Simulation summary

Compound, Space group, experiment, Functional, Energy of formation [eV/atom]
scheelite-type W2NdNaO8, "I-4, No. 82", -, r2SCAN, -2.7
SiS2, "P42/nmc, No. 137", SiS2 (Ibam): formation enthalpy -250.6 kJ/mol (298 K), HSE06+D3, -0.7
InPb2I5, "I4/mcm, No. 140", -, rev-vdW-DF2, -0.6
Y4AsTe3, "Cmmm, No. 65", -, PBEsol, -1.5
Ga3O7As, "R3m, No. 160", -, r2SCAN, -1.8
ThNi2P2, P4/nmm, -, r2SCAN, -1.1
Zn8Ir4Ca, "I4/mmm, No. 139", -, r2SCAN, -0.4
HgGd2S4, "I-42d, No. 122", -, r2SCAN, -1.7
In2HgGeN4, "I-42m, No. 121", -, r2SCAN, 0.1
MgSc3C, "Pm-3m, No. 221", -, r2SCAN, -0.4
Al3PtPa2, "P63/mmc, No. 194", -, r2SCAN, -0.7
MgIrO4, P2/c, -, PBEsol, -1.4
Ga4GeAs2Te, "I-42m, No. 121", -, r²SCAN+rVV10, -0.3
Ca2CrNbO6, P21/c, -, r2SCAN, -3.1
ZnCu2SiS4, "Pc, No. 7", -, r²SCAN+rVV10, -0.7
HgCa2, "Pnma, No. 62", "formation enthalpy -120 kJ/mol (298 K, Knudsen effusion mass spectrometry)", r2SCAN, -0.5